Calculated properties

Task: estimate the GGA-PBE result for a neutral Si vacancy (V_Si) in willemite-II Si3N4 (supercell size: 28 atoms).
Answer: total magnetic moment per cell 4 μB and highest spin moment of any atom 0.235 μB

Task: estimate the GGA-PBEsol result for TiGeCSi in P3m1 (remark: without LO-TO splitting).
Answer: top zone-centre optical mode 669 cm^-1

Q: What does DFT-LDA give for a neutral interstitial O atom (O_i) in PdPtSi2 in Pmn21 (supercell size: 32 atoms)?
A: The maximum host-atom displacement Δr_max is 0.498 Å.

Q: What does GGA-PBE give for N substituting for O (site 3 of 6) in MgZn5O6 in P3m1 (16.7% N)?
A: The total magnetic moment per cell is 0.951 μB and the highest spin moment of any atom is 0.646 μB.

Task: estimate the r2SCAN meta-GGA result for a freestanding sheet of Mo3WSe2Te6 in Pm (number of layers: 1).
Answer: calculated band gap E_g 0.00 eV

Q: What does GGA-PBE give for the AlGa3S6 (010) surface in Cm (3.7 Å thick film)?
A: The electron affinity is 4.30 eV.

Q: What does SevenNet-l3i5 (machine-learned potential) give for the Ga2In3As5 (100) surface in Imm2 (6.3 Å thick film)?
A: The E_surf is 0.47 J m-2.

Task: estimate the PBE+D3(BJ) result for Mo3NbS7Se in P3m1.
Answer: lattice parameter along the a axis 3.201 Å and length of lattice vector c 24.16 Å

Q: What does DFT-LDA give for a freestanding sheet of Ge4Se3Te in Cmc21 (number of layers: 2)?
A: The calculated band gap E_g is 0.68 eV.

Task: estimate the DFT-LDA result for Si3Ge9N16 in P1.
Answer: density 4.890 g/cm^3, avg. NN distance r_NN 1.769 Å, lattice parameter along the a axis 5.819 Å, lattice parameter b 8.048 Å, length of lattice vector c 8.048 Å and mean Ge–neighbor distance (4 nearest neighbors) 1.827 Å

Q: What does BLYP give for a neutral native Si interstitial (Si_i) in Pt2LaSi2 in I4/mmm (supercell size: 25 atoms)?
A: The N(E) within ~0.4 eV of E_F is 0.535 states/eV per atom.

Task: estimate the TPSS result for Si2CGe in R3m.
Answer: N(E) within ~0.4 eV of E_F 0.229 states/eV per atom

Q: What does GGA-PBE give for the Ag2PAs2Br (100) surface in Pmn21 (5.6 Å thick film) (remark: doubtful: the cells may differ in a second way, such as a distortion that only some of them made, so their differences needn't come from the stated change)?
A: The VBM depth below vacuum is 4.91 eV.

Task: estimate the PW91 result for hcp Pt in P63/mmc.
Answer: N(E) within ~0.2 eV of E_F 1.937 states/eV per atom and Fermi velocity averaged over the Fermi surface 3.668 10⁵ m/s

Task: estimate the MACE-MPA-0 (machine-learned potential) result for a neutral Zn interstitial in MgZnSe2 in P3m1 (36-atom cell, from the pure elements).
Answer: energy of formation 1.71 eV

Task: estimate the r2SCAN meta-GGA result for the hexagonal VSi2 (0001) surface (4.2 Å thick film).
Answer: N(E) within ~0.2 eV of E_F 0.725 states/eV per atom